Calculated properties

DFT-r2SCAN predicts that CsNaO5Si2 (Pna2_1) has a shear modulus of 24 GPa and a Young's modulus of 59 GPa. r2SCAN+rVV10 gives AlGaTe3 (Cc) a volume of 31.4 Å³/atom. DFT-r2SCAN predicts that TiMoN2 (Pmmn) has a density of 7.39 g/cm³, an energy above competing phases of 51 meV/atom, a cohesive energy of 6.17 eV/atom and a states at Fermi level of 0.17 per eV per atom. DFT-HSE06 predicts that CaRh2O4 (Pnma) has a formation energy of -1.61 eV/atom. r2SCAN+rVV10 predicts that Sr2HfS4 (Pbam) has a volume of 24.6 Å³/atom. DFT-r2SCAN predicts that Cu3Sr3Zn (Cmcm) has a formation energy of -0.07 eV/atom. the study of doping limits (r2SCAN, against HSE06's band edges) predicts that GeN3NaSi (Cm) has a n-type doping limit below the conduction-band bottom of 0.81 eV and a p-type doping limit above the valence-band top of 0.58 eV. DFT-r2SCAN gives the (010) BeO3Zn2 surface (Cmc2_1) an ionization potential of 6.34 eV.